Computed values

1. amorphous InZnO_x (In/Zn = 2/1), O atom (bonded to 4 In; 3.98 Å from the defect) at interstitial H (charge +1; as a hydroxyl; nearest metals Zn at 2.4 Å, In at 2.6 Å, Zn at 2.8 Å, In at 2.9 Å and In at 2.9 Å): LAK on r²SCAN geometries (remark: such values missed their lab check; a learned potential made the glass) quadrupole coupling C_Q of ¹⁷O -2.37 MHz